DFT results

Formula	Space group	Method	c$_{13}$ [GPa]	c$_{33}$ [GPa]	c$_{44}$ [GPa]	ν (Hill average)	Polycrystalline longitudinal sound velocity [km/s]	S-wave velocity of the polycrystalline material [km/s]
BaMgAuAg	R3m	DFT-PBEsol	22.66	56.63	15.63	0.295	3.068	1.654
BaSr2Cu	R-3m	DFT-PBEsol	8.09	23.70	4.46	0.337	2.356	1.167